Calculated properties

With r2SCAN+D3(BJ), we obtain for Hg3As2I2 [P-1] (remark: without LO-TO splitting) a highest zone-center phonon of 226 cm⁻¹.
Calculations on Cd3Zn3S4Se2 [P3m1] with GGA-PBEsol (remark: without LO-TO splitting) yield a highest zone-center phonon of 330 cm⁻¹.
With HSE, we obtain for Ta2Si3C4Ge [I-4m2] (remark: without LO-TO splitting) a highest zone-center phonon of 758 cm⁻¹.
With MACE-MPA-0 (machine-learned potential), we obtain for L21 Co2FeSi (remark: without LO-TO splitting) a highest zone-center phonon of 290 cm⁻¹.
Calculations on WHfNbO6 [P1] with GGA-PBEsol (remark: without LO-TO splitting) yield a highest zone-center phonon of 913 cm⁻¹.
Calculations on AuPdSn [F-43m] with PET-OMAD-S (machine-learned potential) (remark: without LO-TO splitting) yield a highest zone-center phonon of 163 cm⁻¹.
Calculations on Zn4Hg3S6Se [R3m] (P = 1 GPa) with GGA-PBEsol (remark: without LO-TO splitting) yield a highest zone-center phonon of 340 cm⁻¹.
With HSE, we obtain for Cd5OSe4 [I-4m2] (remark: without LO-TO splitting) a highest zone-center phonon of 323 cm⁻¹.
With r²SCAN, we obtain for ScS (scandium monosulphide) [P6_3/mmc] (remark: without LO-TO splitting) a highest zone-center phonon of 313 cm⁻¹.
With GGA-PBEsol, we obtain for Hg4PbSe4Te [Imm2] (remark: without LO-TO splitting) a highest zone-center phonon of 163 cm⁻¹.
With GGA-PBEsol, we obtain for Ba2AuAs [Fm-3m] (remark: without LO-TO splitting) a highest zone-center phonon of 107 cm⁻¹.
With PET-OMAD-S (machine-learned potential), we obtain for PbZnSeTe [Cc] (in the CdZnSeTe lattice) (remark: without LO-TO splitting) a highest zone-center phonon of 224 cm⁻¹.
Calculations on Cu2GaAlOSe3 [P1] (in the Cu2InAlOSe3 lattice) with r²SCAN (remark: without LO-TO splitting) yield a highest zone-center phonon of 725 cm⁻¹.
With r2SCAN+D3(BJ)-ATM, we obtain for MgAg2TiS4 [I-4] (remark: without LO-TO splitting) a highest zone-center phonon of 412 cm⁻¹.
Calculations on NbRh5 [Cmmm] (biaxially strained by -2.4% in the (001) plane) with PET-OMAD-S (machine-learned potential) (remark: without LO-TO splitting) yield a highest zone-center phonon of 262 cm⁻¹.
Calculations on Mg3Rh2Ir [Cmmm] with GGA-PBEsol (remark: without LO-TO splitting) yield a highest zone-center phonon of 331 cm⁻¹.
Calculations on BaZnCd3 [I4mm] with r²SCAN (remark: without LO-TO splitting) yield a highest zone-center phonon of 129 cm⁻¹.
With SevenNet-0 (machine-learned potential), we obtain for HfSc3Ta4Ga4 [I4mm] (-4.5% strain along [100], no Poisson relaxation) (remark: without LO-TO splitting) a highest zone-center phonon of 233 cm⁻¹.
With GGA-PBEsol, we obtain for Pb2SnSTeSe [Imm2] (remark: doubtful: it relaxed to a cell whose proportions differ from the given one's by over 8%; without LO-TO splitting) a highest zone-center phonon of 170 cm⁻¹.
With r²SCAN, we obtain for In2Ga3BP6 [Pmm2] (remark: without LO-TO splitting) a highest zone-center phonon of 617 cm⁻¹.
Calculations on AlIn2AuO6 [P-1] with HSE (remark: without LO-TO splitting) yield a highest zone-center phonon of 723 cm⁻¹.
With GGA-PBEsol, we obtain for Sr2Sc3InO8 [Cm] (+2.25% biaxial strain in (100), no Poisson relaxation) (remark: without LO-TO splitting) a highest zone-center phonon of 605 cm⁻¹.
With r²SCAN, we obtain for IrAg7 [Fm-3m] (remark: without LO-TO splitting) a highest zone-center phonon of 184 cm⁻¹.
Calculations on KNa2SbO4 [I-42m] with GGA-PBEsol (remark: without LO-TO splitting) yield a highest zone-center phonon of 696 cm⁻¹.